Calculated properties

r²SCAN + SOC predicts that FeAu₃O₆ in C2/m has a MAE per unit volume of 0.045 MJ/m³ and an E_MCA of 0.036 meV per magnetic atom.
r²SCAN + SOC predicts that LiFeI₄ in P4̄2c has a MAE per unit volume of 0.11 MJ/m³ and an E_MCA of 0.16 meV per magnetic atom.
r²SCAN + SOC gives Sr₂TaMoO₆ in Fm3̄m a MAE per unit volume of 0.20 MJ/m³ and an E_MCA of 0.17 meV per magnetic atom.
r²SCAN + SOC gives MnFe₂ in Cmcm a MAE per unit volume of 0.024 MJ/m³ and an E_MCA of 0.0020 meV per magnetic atom.
r²SCAN + SOC gives LaFeC₂ in Amm2 a MAE per unit volume of 0.029 MJ/m³ and an E_MCA of 0.010 meV per magnetic atom.
r²SCAN + SOC gives Mn(BH₄)₂ in I4₁/acd a MAE per unit volume of -0.012 MJ/m³ and an E_MCA of -0.0066 meV per magnetic atom.
r²SCAN + SOC gives Y2Co3ZnGe4 in P-4m2 a MAE per unit volume of -0.13 MJ/m³ and an E_MCA of -0.14 meV per magnetic atom.
r²SCAN + SOC predicts that V2NiGa in P4/mmm has a MAE per unit volume of 0.17 MJ/m³ and an E_MCA of 0.027 meV per magnetic atom.